Simulation summary

According to PBE0@PBE, GeHf2O8Si in P-1 has a calculated E_g of 5.48 eV.
At the hybrid DFT (HSE06) level, the cadmium tetraphosphide(010) surface in P21/c (d_slab = 7.7 Å) (remark: doubtful: the cells may differ in a second way, such as a distortion that only some of them made, so their differences needn't come from the stated change) shows an ionization potential of 5.11 eV.
At the DFT (r2SCAN) level, the orthorhombic calcium dichloride(010) surface in Pnnm (d_slab = 19.2 Å) shows a conduction band minimum below the vacuum level of 2.28 eV.
At the LDA (VWN) level, Hf5N6Zr in P-6m2 shows a N(E) within ~0.4 eV of E_F of 0.254 states/eV per atom.